Simulation summary

- Mg3Zn3S2Se4 in P-4m2, Fe substituting for Zn (next to 2 S and 2 Se), 8.33% Fe: DFT (LDA) total spin moment per cell 4 μB, largest local spin magnetic moment μ_spin 3.093 μB
- rock-salt lead selenide in Fm-3m, (001) face, 9.2 Å thick: SCAN (remark: doubtful: it includes the strain energy of another functional's geometry) E_surf 0.3 J/m²
- HfSTe in P3m1, sheet, 2 layers: DFT (LDA) (remark: doubtful) work function Φ 4.9 eV
- PdNiSi in P31m, neutral Si vacancy (next to 6 Ni and 3 Pd), 27-atom cell: DFT (PBE) DOS within ~0.4 eV of E_F 0.467 states/eV per atom
- ScVMnCo in P4mm, (110) surface, 8.3 Å film: MACE-MPA-0 (machine-learned potential) E_surf 1.6 J/m²
- layered alpha-lithium aluminate, (11-20) face, 5.6 Å thick: DFT (PBE) calculated E_gap 3.5 eV
- MgZnO2 in Pmn21, (100) surface, 5.0 Å film: PBE+D3 (remark: doubtful: it includes the strain energy of another functional's geometry) E_surf 1.5 J/m²
- Sc5AlN6 (scandium aluminum nitride) in P31m: DFT (PBEsol) mass density 3.668 g/cm³, mean nearest-neighbour distance 2.051 Å, unit-cell edge length a 6.280 Å, c-axis lattice parameter 4.450 Å, average distance from Al to its 4 nearest neighbors 1.990 Å, average distance from Sc to its 4 nearest neighbors 2.141 Å